First-principles data

* GaAl₅Sr₄ (space group Amm2, #38): BLYP (remark: doubtful: it includes the strain energy of another functional's geometry) enthalpy of mixing ΔH_mix from the Cmcm end members Sr₂Ga₃ and Sr₂Al₃ -8.583 meV per atom